1. CuCoPtPd (#47): PBEsol+SOC mean density of states in a window of roughly ±0.2 eV centred on E_F 1.336 states/eV per atom, maximum atom-resolved spin moment 1.934 Bohr magnetons, maximum absolute m_orb over all atomic sites 0.168 Bohr magnetons
2. rock-salt HgSe (#225), at 1.5 GPa: LDA mean density of states in a window of roughly ±0.2 eV centred on E_F 0.534 states/eV per atom, Fermi-surface average of v_F 6.867 10⁵ m/s